Computed values

| Compound | Space group | Method | Bulk modulus B0 [GPa] |
|---|---|---|---|
| CsLiCdO2 | #156 | DFT-PBEsol | 59 |